r2SCAN+rVV10 gives CaCoF6 (R-3m) (lattice fixed to that of BaCoF6) a magnetic moment per atom of 0.62 μ_B/atom.